DFT results

Within DFT-PBEsol, the band of the antisymmetric Hf-O stretch of OH bonded to Hf (one mode per cell) at the reacting site before the step Hf-O-H* + Ti(OMe)4 → Hf-O-Ti(OMe)3* + MeOH (earlier: HfCl4 binds at O-H and loses Cl as HCl, then H2O replaces the grafted group's Cl with OH, releasing HCl (three times)) on (101)-oriented alpha-cristobalite SiO2 with 4.9 Q3 Si-OH surface sites per nm² (A_cell = 1.6 nm²) (remark: not checked against measurements; less sure, as it couples to atoms that were held) is found to have an infrared intensity (per cell, field normal to the surface) of 1.3 km/mol.